Computed values

We ran AM05 on HfTiV2O8 (C222) (remark: doubtful: it includes the strain energy of another functional's geometry) and found that its energy of mixing from TiVO4 and HfVO4 in the I-4m2 structure is -0.067 meV/atom.